Simulation summary

At the optB88-vdW//r2SCAN+rVV10 level, Hf(NO3)4 adsorbed on a full inhibitor layer of acetylacetone (enol) (bound by Hacac → C5H7O2* + ½ H2; 2.7 per nm²) on bare W(110) (1.48 nm² cell) (remark: not checked against measurements) shows an energy of molecular adsorption, with negative values meaning bound of -1.01 eV.
At the r2SCAN with semicore states level, an O atom (bonded to 2 In, 1 Ga and 1 Zn at 1.89 to 2.29 Å) in amorphous InGaZnO4 (defect-free, quenched sample 7) (remark: such values missed their lab check; a learned potential made the glass) shows a nuclear quadrupole coupling constant C_Q of ¹⁷O of 2.89 MHz.
At the HISS level, the Pt–Na complex (Pt_Si–Na_i) in diamond cubic silicon (spin magnetic moments of 1 and 0 μB in charge states +2 and +1, respectively) (remark: the spin is unsure; the pair isn't bound at some charges; this method missed its lab check) shows a (2+/+) level relative to the valence band maximum of 0.10 eV and a (2+/+) level's depth below the conduction band minimum of 1.32 eV.
According to optB88-vdW//rev-vdW-DF2, adsorbed CH2CCHCCH2 on Ni/Si-terminated NiSi(111) (remark: the same calculation in rev-vdW-DF2 missed its lab check) has a reaction energy of formation from gaseous CH4 and gaseous H2 of 4.60 eV.
According to HSE, indium-doped tetragonal HfO2 (space group P42/nmc) with In on 12.5% of its cation sites and compensating vacancies on 3.12% of its O sites (relaxed lattice parameters and positions (zero stress), one Hf28In4O62 SQS, no configurational averaging) (remark: not checked against measurements; the tetragonal cell is distorted, and is tetragonal only on average; the cell is held, and may deform if free) has an ε∞ (mean) of 4.38.
According to HISS, defect complex of an oxygen vacancy and an added nitrogen atom near the a-Al2O3/a-InGaZnO4 heterointerface (2.5 Å from interface 2 on the amorphous InGaZnO4 side) (remark: one site in one model; shallow levels aren't counted; includes a wider rearrangement of the stack) has a preferred charge state for a Fermi level at the valence band top of amorphous InGaZnO4 of 3 e and a q at EF = E_CBM of amorphous InGaZnO4 of -1 e.
According to a collision-limit estimate on ωB97M(2)//PBE0-D3(BJ), the gas-phase reaction V(iPr)Cl3 → VCl3 + iPr (remark: not checked against measurements) has a log10 k∞ (s⁻¹), upper bound, 200 °C of -0.7, a log10 k∞ (s⁻¹), upper bound, 300 °C of 2.8 and a log10 k∞ (s⁻¹), upper bound, 400 °C of 5.2.
According to harmonic transition-state theory on optB88-vdW//rev-vdW-DF2, the dissociation of adsorbed NH3 into adsorbed NH2 and H on CH2CHCHCH2-precovered Ru(0001) (2.0 CH2CHCHCH2 per nm²) (supercell area of 1.02 nm²) (remark: the same calculation in rev-vdW-DF2 missed its lab check on clean surfaces' barriers) has a base-10 logarithm of the forward reaction rate constant in s⁻¹ at 200 °C of 3.3, a base-10 logarithm of the forward reaction rate constant in s⁻¹ at 300 °C of 5.0, a base-10 logarithm of the forward reaction rate constant in s⁻¹ at 400 °C of 6.2 and a log₁₀(k_−1/s⁻¹), reverse step, per site with θ = 1 for each reacting adsorbate, T = 300 °C of 1.7.
According to r2SCAN+rVV10, a surface Zr atom (bonded to 6 O, and to C of the adsorbate; 1.4 Å below the adsorbate-free surface's top heavy atom) beside intact adsorbed Ru(EtCp)2 on bare monoclinic ZrO2(-111) (coverage 0.75 per nm²) has a d_min(Zr–O) of 2.08 Å, a longest Zr–O bond of 2.17 Å and a Zr(surface)-C(adsorbate) bond distance of 2.80 Å.
At the optB88-vdW//rev-vdW-DF2 level, the dissociation of SiH2* into SiH* and H* on Si-terminated hexagonal MoSi2(10-11) (remark: the same calculation in rev-vdW-DF2 missed its lab check; no saddle was found on the path) shows a forward barrier on the proposed reaction coordinate, measured from the adsorbed reactant of 0.02 eV.
According to r2SCAN+rVV10, the (100) 180° DW in the tetragonal phase of PbTi0.917Zr0.083O3 (one randomly disordered 180-site structure) has a unit-cell edge a of a single domain of 3.899 Å and a c_single-domain of 4.195 Å.
At the PBE0-D3(BJ)/SMD//B3LYP-D4 level, the aqueous cleavage of the Ge-Si bond of GeH2(SiH3)-SiH3 (a cluster model of SiGe) by water (helped by NH3) (3 further explicit waters, etchant at 1 mol/L, direct path with no adduct) (remark: this method missed its lab check; ωB97M-V's barriers for Ge and SiGe are far above those from measured etch rates) shows a Gibbs energy of activation at 25 °C taken as the largest increase from the reactants or any preceding minimum of 152.8 kJ mol⁻¹ and a decadic logarithm of the Eyring–Polanyi rate per bond in s⁻¹ at 25 °C with etchant at 1 mol dm⁻³ of -14.0.
At the r²SCAN level, copper (Fm-3m) (constant hydrostatic P = −2 GPa, (111)[11-2] shear, other σij relaxed, stress and strain referenced to the state under P alone) shows a shear-induced dilatation at 13.1% shear strain of 0.3 %, a shear-induced dilatation at 14% shear strain of 0.3 %, a shear-induced dilatation at 15.8% shear strain of 0.3 % and a shear-induced dilatation at 17.5% shear strain of 0.4 %.
According to r2SCAN with half a core hole, the O atom (of those within 4 Å) whose 1s level changes most at an O vacancy (charge 0) in In-Ga-Zn oxide (amorphous, 5:1:6 metal atomic ratio) (remark: such values missed their lab check; a learned potential made the glass; some sites may ionize in a larger cell; some sites include a lasting rearrangement of the glass) has a photon energy at which the O K-edge absorption cross-section rises to 0.25 Mb (mean of 15 sites, 1 eV broadening, calibrated on the experimental ZnO peak) of 531.41 eV, an onset energy E_onset of the O K absorption edge at 0.25 Mb (smallest of 15 site values, 1 eV broadening, calibrated against the measured ZnO peak) of 530.58 eV, a maximum O K-edge absorption onset over 15 sites (cross-section threshold 0.25 Mb, 1 eV broadening, calibrated to the measured ZnO peak) of 532.40 eV, a variability (1 SD) of the O K-edge absorption threshold across 15 sites of 0.58 eV, a normalized first moment of the O K-edge absorption spectrum over 528–548 eV (1 eV broadening, calibrated to the measured ZnO peak, 15-site average) of 538.50 eV and a centroid energy Ec of the O K-edge X-ray absorption spectrum (integration window 528–548 eV, 1 eV broadening, measured ZnO peak as energy calibrant, smallest value for 15 sites) of 537.80 eV.
At the GGA-PBEsol level, wurtzite-structure ZnO containing 8.33 at.% sodium and 8.33 at.% aluminum relative to total cations (relaxed lattice parameters and positions (zero stress), one Zn40Na4Al4O48 SQS, no configurational averaging) (remark: not checked against measurements) shows a kt² of 8.3 %.
At the transition-state theory on r2SCAN+rVV10 level, MoO2Cl2 adsorbed on a full inhibitor layer of acetic acid (bound by AcOH → C2H3O2* + H*; 3.2 per nm²), less one molecule per cell, on bare C54-TiSi2(001) slab (A = 1.57 nm², P = 10 Pa) (remark: not checked against measurements; the slab has a lower form; with estimated vibrations) shows a log10 of the fractional coverage of physisorbed or chemisorbed intact molecules in equilibrium with the gas at 400 °C, not counting reactions of 0.0.
At the CCSD(T)//ωB97X-D3(BJ) level, the gas-phase dissociation InCl3(NH3) → InCl3 + NH3 (remark: not checked against measurements) shows a ΔE_diss(0 K) of 1.24 eV.
According to r2SCAN with half a core hole, an O atom (of a hydroxyl; neighbours In at 2.21 Å (which has 6 O), In at 2.21 Å (5 O), In at 2.21 Å (6 O); H at 0.999 Å; 1.0 Å from the defect) at interstitial H (charge +1; as a hydroxyl; nearest metals Ga at 2.4 Å, In at 2.6 Å, In at 2.6 Å, Zn at 2.7 Å and In at 2.8 Å) in In-Ga-Zn oxide (amorphous, 3:1:2 metal atomic ratio) (convolved with a 1 eV broadening function, energies calibrated on the observed peak of ZnO) (remark: not checked against measurements; a learned potential made the glass) has an O K-edge absorption intensity at the top of peak 1 of 2 (as a cross section) of 0.67 Mb and a σ_abs at O K-edge peak 2 of 2 of 1.69 Mb.
According to GGA-PBEsol, Cu impurity at the Sigma 3 (112) symmetric tilt boundary about [1-10] in bcc Mo (1 solute atom per 0.73 nm²) (remark: the same calculation in r2SCAN missed its lab check) has a lowest segregation energy, referenced to a substitutional site in bulk Mo (negative values favour segregation) of -0.29 eV.
According to PBE0-D3(BJ)//ωB97X-D3(BJ), the gas-phase dissociative electron attachment e⁻ + Mo(EtCp)(CO)(NO) → Mo(EtCp)(CO) + NO⁻ (remark: not checked against measurements) has an Eth (thermochemical, 0 K) of 3.14 eV.
At the ωB97M-V//ωB97X-D3(BJ) level, gas-phase elimination of the NCO⁻ anion from SiH2(NCO)⁻ to leave SiH2 (remark: not checked against measurements) shows a ΔE_diss(0 K) of 2.33 eV.
At the HSE level, Si-doped wurtzite AlN with Si on 6.25% of cation sites and charge-compensating vacancies on 2.08% of cation sites (σ = 0, monodomain, single SQS configuration, Al44Si3N48) (remark: not checked against measurements) shows a piezoelectric constant e33 of 1.53 C m⁻², a piezoelectric constant e31 of -0.58 C m⁻², a piezoelectric constant e15 of -0.33 C m⁻² and a piezoelectric stress constant e31,f of a clamped thin film of -1.02 C m⁻².
According to harmonic transition-state theory on RPBE//rev-vdW-DF2, H loss from CHNH2* to give CNH2* and H* on the N-terminated (10-11) facet of epsilon-TaN has a base-10 logarithm of the forward reaction rate constant in s⁻¹ at 200 °C of 3.2, a base-10 logarithm of the forward reaction rate constant in s⁻¹ at 300 °C of 4.9, a base-10 logarithm of the forward reaction rate constant in s⁻¹ at 400 °C of 6.2 and a log₁₀(k_−1/s⁻¹), reverse step, per site with θ = 1 for each reacting adsorbate, T = 300 °C of 2.0.
According to ωB97X-D3(BJ), the product complex of the gas-phase ligand exchange Pt(CH3)2(cod) + AlCl3 → Pt(CH3)(cod)Cl + Al(CH3)Cl2 (singlet; cod: 1,5-cyclooctadiene) has an Al-C bond distance (bond that forms during the reaction) of 1.94 Å and a Mayer bond order of the Al–C bond formed in the reaction of 1.11.